AgPd2Rh3Se8 (space group R3m)
functional: r2SCAN meta-GGA
absorptive part of the interband relative permittivity at 0.5 eV: 43
absorptive part of the interband relative permittivity at 0.75 eV: 16
absorptive part of the interband relative permittivity at 1 eV: 13
absorptive part of the interband relative permittivity at 1.25 eV: 18
absorptive part of the interband relative permittivity at 1.5 eV: 16
absorptive part of the interband relative permittivity at 2 eV: 15